the second intermediate in the aqueous cleavage of the Si-O bond of Si(OH)2F-OH by water (helped by H3PO4) (3 further explicit waters, etchant at 1 mol/L, associative path; at this point: adduct) was studied in B3LYP-D4/C-PCM, where its Si–O(leaving group) distance equals 1.689 angstrom.
Within ωB97X-D3(BJ), the gas-phase transition state leading from Si(CH₃)₃(OCH₃) + SiCl(OSiH₃)₃ to SiCl(CH₃)₃ + Si(OCH₃)(OSiH₃)₃ (singlet path; second reactant: a molecular model of a chloride; surface modeled: silica) is found to have an interatomic distance R(Si-O) of the cleaving bond of 2.00 angstrom, a Mayer bond order of the scissile silicon–oxygen bond of 0.46, an interatomic distance R(Si-Cl) of the cleaving bond of 3.10 angstrom, a Mayer bond order of the scissile silicon–chlorine bond of 0.11, a r_Si–Cl (forming bond) of 2.37 angstrom and a Mayer bond order between the bond-forming Si and Cl atoms of 0.72.
the gas-phase formation of Si(OCH₃)₃(OCHO) and CH₃OH from Si(OCH₃)₄ and HCOOH by protonolysis was studied in ωB97X-D3(BJ), where its interatomic distance R(Si-O) of the newly created bond in the first product equals 1.68 angstrom, its MBO(Si–O) for the new bond in the first product equals 1.07, its Hirshfeld charge of Si in the first product equals 0.57 e, its H-O distance (new bond, second product) equals 0.96 angstrom and its Mayer bond order of the new H-O bond in the second product equals 0.98.
the third transition state in the aqueous cleavage of the Si-O bond of Si(OSiH3)2(CH3)-OSiH3 (a cluster model of a low-k organosilicate) by water (helped by F⁻) (3 further explicit waters, etchant at 1 mol/L, associative path; at this point: Si-O breaks and H transfer) was studied in B3LYP-D4/C-PCM, where its Si–O(leaving group) distance equals 2.057 angstrom and its magnitude of the imaginary wavenumber equals 102 cm⁻¹.
the fourth transition state in the aqueous cleavage of the Si-O bond of SiF3-OZr(OH)3 (a cluster model of a silicate of Zr) by OH⁻ (3 further explicit waters, etchant at 1 mol/L, associative path; at this point: Si-O breaks) was studied in B3LYP-D4/C-PCM, where its Si–O(leaving group) distance equals 2.934 angstrom and its magnitude of the imaginary wavenumber equals 89 cm⁻¹.
Within B3LYP-D4/C-PCM, the second transition state in the aqueous cleavage of the Si-O bond of Si(OH)3-OB(OH)2 (a cluster model of borosilicate glass) by HF with HCl (3 further explicit waters, etchant at 1 mol/L, its parts already together, associative path; at this point: H transfer) is found to have a Si–O(leaving group) distance of 1.813 angstrom and a magnitude of the imaginary wavenumber of 89 cm⁻¹.
the second transition state in the aqueous cleavage of the Si-O bond of SiF3-OGa(OH)2(H2O) (a cluster model of a silicate of Ga) by H3PO4 (3 further explicit waters, etchant at 1 mol/L, associative path; at this point: 2 H transfers) was studied in B3LYP-D4/C-PCM, where its Si–O(leaving group) distance equals 1.681 angstrom and its magnitude of the imaginary wavenumber equals 551 cm⁻¹.
Within B3LYP-D4/C-PCM, the fifth intermediate in the aqueous cleavage of the Si-O bond of SiF3-OAl(OH)3⁻ (a cluster model of a silicate of Al) by water (3 further explicit waters, in pure water, associative path; at this point: adduct) is found to have a Si–O(leaving group) distance of 1.916 angstrom.
Within B3LYP-D4/C-PCM, the intermediate along the hydrolytic pathway breaking the Si-O bond of SiH₂(GeH₃)-OH (cluster model for SiGe) by water, aided by H₃PO₄, in aqueous medium (3 further explicit waters, etchant at 1 mol/L, associative path; at this point: adduct) is found to have a Si–O(leaving group) distance of 1.844 angstrom.
Within B3LYP-D4/C-PCM, TS2 for cleavage of the Si–O bond of the SiO₂ model cluster SiF₃-OSiH₃ by H₃PO₄ in water (4 further explicit waters, etchant at 1 mol/L, associative path; at this point: Si-O forms) is found to have a Si–O(leaving group) distance of 1.686 angstrom, a magnitude of the imaginary wavenumber of 56 cm⁻¹, a length of the partially formed Si-O bond of 2.914 angstrom and a ∠(incoming group···central atom–leaving group) of 76 degrees.
Within B3LYP-D4/C-PCM, the second transition state in the aqueous cleavage of the Si-O bond of Si(OH)2-O in the ring Si(OH)2O(SiH2O)3 (a cluster model of SiO2) by HF2⁻ with NH4⁺ (3 further explicit waters, etchant at 1 mol/L, its parts already together, associative path; at this point: H transfer) is found to have a Si–O(leaving group) distance of 1.892 angstrom and a magnitude of the imaginary wavenumber of 111 cm⁻¹.
the third saddle point along the neutral hydrolysis path of the Si-O bond of SiF₃-OSiH₃ (cluster model for SiO₂) in water (2 further explicit waters, in pure water, associative path; at this point: H transfer) was studied in B3LYP-D4/C-PCM, where its Si–O(leaving group) distance equals 1.820 angstrom and its magnitude of the imaginary wavenumber equals 435 cm⁻¹.
Within B3LYP-D4/C-PCM, the second transition state in the aqueous cleavage of the Si-O bond of SiF3-OTi(OH)3 (a cluster model of a silicate of Ti) by water (helped by H3PO4) (3 further explicit waters, etchant at 1 mol/L, associative path; at this point: H transfer) is found to have a Si–O(leaving group) distance of 1.639 angstrom and a magnitude of the imaginary wavenumber of 562 cm⁻¹.
Within B3LYP-D4/C-PCM, the first transition state in the aqueous cleavage of the Si-O bond of SiH(SiH3)2-OH (a cluster model of silicon) by water (helped by H3PO4) (3 further explicit waters, etchant at 1 mol/L, associative path; at this point: Si-O forms and H transfer) is found to have a Si–O(leaving group) distance of 1.776 angstrom, a magnitude of the imaginary wavenumber of 366 cm⁻¹, a length of the partially formed Si-O bond of 2.522 angstrom and a ∠(incoming group···central atom–leaving group) of 168 degrees.
the second transition state in the aqueous cleavage of the Si-O bond of Si(OH)3-OSi(OH)2F (a cluster model of SiO2) by F⁻ (3 further explicit waters, etchant at 1 mol/L, associative path; at this point: Si-O breaks) was studied in B3LYP-D4/C-PCM, where its Si–O(leaving group) distance equals 2.369 angstrom and its magnitude of the imaginary wavenumber equals 89 cm⁻¹.
Within B3LYP-D4/C-PCM, the first transition state in the aqueous cleavage of the Si-O bond of Si(OH)2F-OH by HO2⁻ (keeping its O-O bond) (3 further explicit waters, etchant at 1 mol/L, associative path; at this point: Si-O forms) is found to have a Si–O(leaving group) distance of 1.639 angstrom, a magnitude of the imaginary wavenumber of 45 cm⁻¹, a length of the partially formed Si-O bond of 2.422 angstrom and a ∠(incoming group···central atom–leaving group) of 80 degrees.
the second transition state in the aqueous cleavage of the Si-O bond of Si(OH)3-OH by HF2⁻ (6 further explicit waters, etchant at 1 mol/L, associative path; at this point: H transfer) was studied in B3LYP-D4/C-PCM, where its Si–O(leaving group) distance equals 1.759 angstrom and its magnitude of the imaginary wavenumber equals 426 cm⁻¹.
the third intermediate in the aqueous cleavage of the Si-O bond of SiF3-OAl(OH)2(H2O) (a cluster model of a silicate of Al) by HF2⁻ (3 further explicit waters, etchant at 1 mol/L, associative path; at this point: adduct) was studied in B3LYP-D4/C-PCM, where its Si–O(leaving group) distance equals 1.827 angstrom.
Within B3LYP-D4/C-PCM, the first intermediate in the aqueous cleavage of the Si-O bond of Si(OH)3-OB(OH)2 (a cluster model of borosilicate glass) by HF with H3PO4 (3 further explicit waters, etchant at 1 mol/L, its parts already together, associative path; at this point: adduct) is found to have a Si–O(leaving group) distance of 1.650 angstrom, a new Si–F bond length of 1.696 angstrom and a bond angle between the newly attached and departing groups of 95 degrees.
Within B3LYP-D4/C-PCM, the third transition state in the aqueous cleavage of the Si-O bond of SiF3-OSiH3 (a cluster model of SiO2) by acid hydrolysis with H3O⁺ (2 further explicit waters, etchant at 1 mol/L, associative path; at this point: Si-O breaks) is found to have a Si–O(leaving group) distance of 2.222 angstrom and a magnitude of the imaginary wavenumber of 128 cm⁻¹.
Within B3LYP-D4/C-PCM, the intermediate state in Si-O bond cleavage by F⁻(aq) in SiO₂ modeled as the cluster Si(OSiH₃)₂F-OSiH₃ (3 further explicit waters, etchant at 1 mol/L, associative path; at this point: adduct) is found to have a Si–O(leaving group) distance of 1.675 angstrom.
Within B3LYP-D4/C-PCM, the second transition state in the aqueous cleavage of the Si-O bond of SiF3-OSiH3 (a cluster model of SiO2) by OH⁻ (2 further explicit waters, etchant at 1 mol/L, associative path; at this point: Si-O forms) is found to have a Si–O(leaving group) distance of 1.677 angstrom, a magnitude of the imaginary wavenumber of 59 cm⁻¹, a length of the partially formed Si-O bond of 2.529 angstrom and a ∠(incoming group···central atom–leaving group) of 176 degrees.
Within B3LYP-D4/C-PCM, the first reaction intermediate in the scission of the Si–O linkage of Si(OSiH₃)₂(OH)–OH (modelling SiO₂) by H₃PO₄ assisted by H₃O⁺ in water (3 further explicit waters, etchant at 1 mol/L, its parts already together, associative path; at this point: adduct) is found to have a Si–O(leaving group) distance of 1.672 angstrom.
Within B3LYP-D4/C-PCM, the second transition state for cleavage of the Si–O bond in the SiO₂ cluster model Si(OH)₂F-OSiH₃ by HF₂⁻ in water (no further explicit waters, etchant at 1 mol/L, associative path; at this point: Si-O breaks and H transfer) is found to have a Si–O(leaving group) distance of 2.183 angstrom and a magnitude of the imaginary wavenumber of 181 cm⁻¹.